{"formula": "β-trisilicon tetranitride", "case": "C-on-Si substitution (CSi), q = -2", "xc": "DFT-r2SCAN", "q_Bader(N) for one atom 3.8 Å from the defect center [e]": -2.29, "q_Bader(Si) for one atom 3.9 Å from the defect center [e]": 3.08}